Computed values

| Crystal | Case | Theory | Remark | Result |
|---|---|---|---|---|
| Si(100)-(2×1), with one F on each dimer atom | etch step (*Si)GeF3 + HF(g) → *SiH + GeF4(g) (HF breaking the last Ge-Si back bond; once the site has reacted with 2 F2; Ge in place of the reacting Si atom), 1.18 nm² cell | HSE06-D3(BJ)//r²SCAN+rVV10 | not checked against measurements | adsorption energy of the unreacted molecule (negative = exothermic) -0.29 eV; E_rxn, isolated reactants to isolated products 0.09 eV; energy of the adsorbed product state with respect to the separated reactants -0.32 eV; desorption energy of the volatile product 0.41 eV |
| bare Si0.5Ge0.5(100), with buckled dimers (p(2×2)) | etch step CCl4(g) → CCl2 (near the surface, with no covalent bond to it) + Cl (on 1 Ge) + Cl (on 1 Si) (CCl4 breaking its C-Cl bond), 1.22 nm² supercell | rev-vdW-DF2//r²SCAN+rVV10 | not checked against measurements; one random arrangement of the alloy | adsorption energy of the pre-reaction complex (negative if exothermic) -0.44 eV; reaction energy from separated reactants to product -1.40 eV |
| F-terminated β-Ga2O3(010) (11.6 F/nm²) | ligand transfer F* + BCl3 → Cl* + BFCl2, which hands Cl to a top Ga atom (originally bonded to 3 F and 2 O; already with 2 Cl in place of as many F), surface unit cell of 1.37 nm² | RPBE//r²SCAN+rVV10 | not checked against measurements; the surface is metastable, as it has a lower form | adsorption energy of the unreacted molecule (negative = exothermic) 0.20 eV |
| low-cristobalite SiO2(101) with 4.9 F per nm² | etch step (*O)SiF3 + H(g) → *O• + SiHF3(g) (H• breaking the last Si-O back bond, from the Si side; once the site has reacted with 2 HF), surface unit cell of 1.63 nm² | HSE06-D3(BJ)//r²SCAN+rVV10 with a ωB97M-V cluster correction | not checked against measurements | adsorption energy of the unreacted molecule (negative = exothermic) 0.04 eV; E_rxn, isolated reactants to isolated products 2.11 eV; energy of the adsorbed product state with respect to the separated reactants 1.72 eV; desorption energy of the volatile product 0.39 eV |